Simulation summary

r2SCAN-D4//ωB97X-D3(BJ) predicts that the gas-phase dissociative ionization e⁻ + Ta(tBu)Cl4 → Ta(tBu)Cl3⁺ (rearranged) + Cl + 2 e⁻ (remark: not checked against measurements) has a thermochemical threshold energy at 0 K of 10.13 eV. r2SCAN-D4//ωB97X-D3(BJ) gives the gas-phase electron-impact ion-pair formation e⁻ + (CuI)2 → CuI⁺ + CuI⁻ + e⁻ (remark: not checked against measurements) a thermochemical threshold energy at 0 K of 9.75 eV. B2GP-PLYP-D3(BJ)//ωB97X-D3(BJ) predicts that the gas-phase dissociative electron attachment e⁻ + Hf(MeCp)2 → Hf(MeCp)⁻ + MeCp (remark: not checked against measurements; a ground state's spin is unsure; spin-contaminated) has a thermochemical threshold energy at 0 K of 4.45 eV. r2SCAN-D4//ωB97X-D3(BJ) gives the gas-phase dissociative electron attachment e⁻ + AcOtBu → OtBu + CH3CO⁻ (parent molecule: tert-butyl acetate) (remark: not checked against measurements) a thermochemical threshold energy at 0 K of 3.72 eV. B2GP-PLYP-D3(BJ)//ωB97X-D3(BJ) predicts that the gas-phase dissociative ionization e⁻ + AsH2(OEt) → AsH2⁺ + OEt + 2 e⁻ (remark: not checked against measurements; a structure keeps a stray imaginary mode) has a thermochemical threshold energy at 0 K of 12.20 eV. ωB97M-V//ωB97X-D3(BJ) gives the electron-impact fragmentation of Ta(SiH3)Cl4 gas into the positive ion TaCl4⁺ and the negative ion SiH3⁻ (remark: not checked against measurements) a thermochemical threshold energy at 0 K of 7.66 eV. ωB97M-V//ωB97X-D3(BJ) predicts that the gas-phase dissociative ionization e⁻ + Zr(vinyl)Cl3 → Zr(vinyl)Cl2 + Cl⁺ + 2 e⁻ (remark: not checked against measurements) has a thermochemical threshold energy at 0 K of 17.87 eV. CCSD(T)//ωB97X-D3(BJ) gives the gas-phase ion-pair formation e⁻ + ZrCl(OEt) → Zr(OEt)⁺ + Cl⁻ + e⁻ (remark: not checked against measurements; a ground state's spin is unsure) a thermochemical threshold energy at 0 K of 7.52 eV.